{"compound": "pair of neutral Cs and Os atoms in vacuum", "system": "lowest electronic state found, spin-unrestricted", "method": "scalar-relativistic r2SCAN", "excess of α over β electrons at an interatomic distance of 0.4 Å": 1, "excess of α over β electrons at an interatomic distance of 0.45 Å": 1, "excess of α over β electrons at an interatomic distance of 0.5 Å": 1, "excess of α over β electrons at an interatomic distance of 0.6 Å": 1, "excess of α over β electrons at an interatomic distance of 0.7 Å": 1, "excess of α over β electrons at an interatomic distance of 0.8 Å": 1}
{"compound": "pair of neutral K and I atoms in vacuum", "system": "lowest electronic state found, spin-unrestricted", "method": "scalar-relativistic LDA", "remark": "unlike r2SCAN's", "excess of α over β electrons at an interatomic distance of 1.3 Å": 0.00}
{"compound": "an isolated pair of neutral Sn and Ba atoms", "system": "lowest electronic state found, spin-unrestricted", "method": "scalar-relativistic r2SCAN", "excess of α over β electrons at an interatomic distance of 0.35 Å": 0.00, "excess of α over β electrons at an interatomic distance of 0.4 Å": 0.00, "excess of α over β electrons at an interatomic distance of 0.45 Å": 0.00, "excess of α over β electrons at an interatomic distance of 0.5 Å": 0.00, "excess of α over β electrons at an interatomic distance of 0.7 Å": 2, "excess of α over β electrons at an interatomic distance of 0.8 Å": 4}
{"compound": "an isolated pair of neutral Cs and Lu atoms", "system": "lowest electronic state found, spin-unrestricted", "method": "scalar-relativistic r2SCAN", "remark": "spin-contaminated, so the true ground state's may differ", "excess of α over β electrons at an interatomic distance of 0.45 Å": 0.00, "excess of α over β electrons at an interatomic distance of 0.5 Å": 0.00, "excess of α over β electrons at an interatomic distance of 1.4 Å": 0.00, "excess of α over β electrons at an interatomic distance of 1.5 Å": 0.00, "excess of α over β electrons at an interatomic distance of 1.6 Å": 0.00}
{"compound": "an isolated pair of neutral Zn and Ta atoms", "system": "lowest electronic state found, spin-unrestricted", "method": "scalar-relativistic ωB97M-V", "remark": "unlike r2SCAN's", "excess of α over β electrons at an interatomic distance of 2 Å": 3, "excess of α over β electrons at an interatomic distance of 2.2 Å": 3, "excess of α over β electrons at an interatomic distance of 2.4 Å": 3, "excess of α over β electrons at an interatomic distance of 2.6 Å": 3}
{"compound": "an isolated pair of neutral Xe and La atoms", "system": "lowest electronic state found, spin-unrestricted", "method": "scalar-relativistic MP2", "remark": "unlike r2SCAN's", "excess of α over β electrons at an interatomic distance of 0.8 Å": 1, "excess of α over β electrons at an interatomic distance of 0.9 Å": 1, "excess of α over β electrons at an interatomic distance of 1.5 Å": 3, "excess of α over β electrons at an interatomic distance of 3 Å": 1, "excess of α over β electrons at an interatomic distance of 3.25 Å": 1, "excess of α over β electrons at an interatomic distance of 3.5 Å": 1}
{"compound": "pair of neutral Mg and Tc atoms in vacuum", "system": "lowest electronic state found, spin-unrestricted", "method": "scalar-relativistic CCSD(T)", "remark": "less sure, as one determinant describes the pair poorly; unlike r2SCAN's", "excess of α over β electrons at an interatomic distance of 0.7 Å": 3}
{"compound": "an isolated pair of neutral V and Kr atoms", "system": "lowest electronic state found, spin-unrestricted", "method": "scalar-relativistic CCSD(T)", "remark": "unlike r2SCAN's", "excess of α over β electrons at an interatomic distance of 2.6 Å": 3, "excess of α over β electrons at an interatomic distance of 2.8 Å": 3, "excess of α over β electrons at an interatomic distance of 3 Å": 3}
{"compound": "pair of neutral Ga and Te atoms in vacuum", "system": "lowest electronic state found, spin-unrestricted", "method": "scalar-relativistic r2SCAN", "excess of α over β electrons at an interatomic distance of 0.8 Å": 1, "excess of α over β electrons at an interatomic distance of 0.9 Å": 1, "excess of α over β electrons at an interatomic distance of 1 Å": 1, "excess of α over β electrons at an interatomic distance of 1.1 Å": 1, "excess of α over β electrons at an interatomic distance of 1.2 Å": 1, "excess of α over β electrons at an interatomic distance of 1.3 Å": 1}
{"compound": "an isolated pair of neutral O and Ti atoms", "system": "lowest electronic state found, spin-unrestricted", "method": "scalar-relativistic Hartree-Fock", "remark": "unlike r2SCAN's", "excess of α over β electrons at an interatomic distance of 0.35 Å": 2, "excess of α over β electrons at an interatomic distance of 0.4 Å": 2}
{"compound": "pair of neutral Se and Pb atoms in vacuum", "system": "lowest electronic state found, spin-unrestricted", "method": "scalar-relativistic Hartree-Fock", "remark": "unlike r2SCAN's", "excess of α over β electrons at an interatomic distance of 0.4 Å": 4, "excess of α over β electrons at an interatomic distance of 0.45 Å": 4, "excess of α over β electrons at an interatomic distance of 0.5 Å": 4, "excess of α over β electrons at an interatomic distance of 0.6 Å": 4}
{"compound": "pair of neutral K and Rh atoms in vacuum", "system": "lowest electronic state found, spin-unrestricted", "method": "scalar-relativistic CCSD(T)", "remark": "unlike r2SCAN's", "excess of α over β electrons at an interatomic distance of 0.4 Å": 0.00}